Simulation summary

At the r2SCAN+rVV10 level, monoclinic Rb3BAs2 (space group C2/c, no. 15) shows a gravimetric heat capacity at constant volume (298 K) of 0.329 kJ/(kg K).

According to HSE06+SOC, mixed-valence perovskite CsAuBr3 has an undoped conductivity σ divided by scattering time τ at 600 K of 0.018 ×10¹⁸ per Ω m s and an undoped conductivity σ divided by scattering time τ at 900 K of 0.29 ×10¹⁸ per Ω m s.

According to r2SCAN+rVV10, trigonal Mg2Ga2S5 (space group P-3m1, no. 164) has a square root of the per-axis mean-square displacement (MSD) of Mg at 298 K of 0.104 Å, a square root of the per-axis mean-square displacement (MSD) of Ga at 298 K of 0.095 Å and a square root of the per-axis mean-square displacement (MSD) of S at 298 K of 0.095 Å.

At the DFT-r2SCAN level, spinel zinc thiochromite (space group Fd-3m, no. 227) (at 300 K) shows a cubic anharmonic force as a percentage of the harmonic force at classical thermal displacements of 16, a % of heat-carrying phonon scattering from 4ph processes of 5 and a 100 × κ_C/(κ_P + κ_C) of 1.